Within r²SCAN, V_O in a-In-Ga-Zn-O (In:Ga:Zn = 1:2:1) (171-atom sample no. 5) (remark: a learned potential made the glass; not checked against measurements; the RPA puts such levels lower in energy; corrected for the glass's own relaxation) is found to have a transition level below conduction band (+2/0, between each charge's most stable site) of 0.02 eV.
Within HSE06, nitrogen incorporated in place of oxygen in a low-density amorphous InGaZnO4 network (mass density 5.53 g/cm³) (at an O site originally bonded to Ga at 1.90 Å, Zn at 2.02 Å, In at 2.11 Å, Zn at 2.12 Å) (remark: a learned potential made the glass; not checked against measurements, and a related check on crystals missed; the RPA puts such levels lower in energy; one site in one model) is found to have a transition level below conduction band (+1/-1) of 0.90 eV.